Calculations on a neutral vacant Al site (site 3 of 5) in ordered AlP0.8As0.2 (space group R3m, No. 160) (30-atom simulation cell) with LDA (remark: doubtful: the moment doesn't fit the electron count, so bands are partly filled on this k-mesh) yield a total spin magnetic moment of the cell of 0.686 μ_B and a maximum local spin moment of 0.151 μ_B.